layered perovskite MgK2F4 | r²SCAN+rVV10 | B_0 57 GPa
Y-Mg-Fe-Co compound YMgFe3Co in R3m, no. 160 | r2SCAN | magnetization M 1.4 μ_B/atom
Lu4As2Te3 in Immm, no. 71 | r2SCAN | magnetization M 0.0 μ_B/atom
MnTe (manganese telluride) in P63/m, no. 176 | PBEsol | ΔH_f -0.1 eV/atom [experimental value: MnTe (P63/mmc): formation enthalpy = -26.6 kcal/mol (298 K, calorimetry)]
PuSBr in Pmmn, no. 59 | the Hubbard-I limit (on PBEsol, with multiplets scaled as the lanthanides' are) | valence state of the f-block ion (Hubbard-I limit) 3 | valence-band-to-f charge-transfer energy in the Hubbard-I approximation 3.6 eV
Ni3InN in Pm-3m | r²SCAN+rVV10 | ΔH_f -0.2 eV/atom
CaHf2SnO6 (calcium hafnium tin oxide) in R-3, no. 148 | PBE | average volume per atom 17 A^3/atom
Bi2Tl3O4Br3 in P4/mmm, no. 123 | HSE06 | calculated energy band gap 2.3 eV
LiPd2P in Fm-3m | r2SCAN | mass per unit volume 7.99 g/cm^3 | cohesive energy 3.80 eV/atom | electronic density of states at the Fermi level N(E_F) 0.475 per eV per atom
K2NiP2 (potassium nickel phosphide) in Cmcm, no. 63 | PBE | mass per unit volume 2.51 g/cm^3 | signed distance to the hull of all other phases (positive above) 206 meV atom⁻¹ | cohesive energy 2.97 eV/atom | electronic density of states at the Fermi level N(E_F) 0.46 per eV per atom
LiFeCr2O8 (lithium iron chromium oxide) in P-4, no. 81 | PBE0 | calculated E_g (direct) 4.68 eV | mass per unit volume 1.90 g/cm^3
Li2MoCl4 (lithium molybdenum chloride) in P4/mcc, no. 124 | r²SCAN+U+rVV10 | average volume per atom 23 A^3/atom
LiLaIrO5 (lithium lanthanum iridium oxide) in P-1, no. 2 | r2SCAN | ΔH_f -1.9 eV/atom
CoVCl6 in R-3 | r²SCAN+U+rVV10 | mass per unit volume 3.24 g/cm^3 | signed distance to the hull of all other phases (positive above) 69 meV atom⁻¹
Cr2O3F in P1, no. 1 | r²SCAN+U | average volume per atom 10 A^3/atom
BaCdHf2Se6 (barium cadmium hafnium selenide) in P-31m, no. 162 | r²SCAN+rVV10 | magnetization M 0.0 μ_B/atom